First-principles data

Q: What does PBE0-D3(BJ)//ωB97X-D3(BJ) give for the precursor complex in the gas-phase ligand metathesis of TiH3Cl with BH3 giving TiH4 and BH2Cl (total electron spin 0) (remark: not checked against measurements)?
A: The ΔH(298 K) relative to separated reactants is -258.9 kJ mol⁻¹.

Q: What does ωB97M-V//ωB97X-D3(BJ) give for the precursor complex in the gas-phase ligand metathesis of RuHCl(CO)3 with BH3 giving RuH2(CO)3 and BH2Cl (total electron spin 0) (remark: not checked against measurements)?
A: The ΔH(298 K) relative to separated reactants is -64.2 kJ mol⁻¹.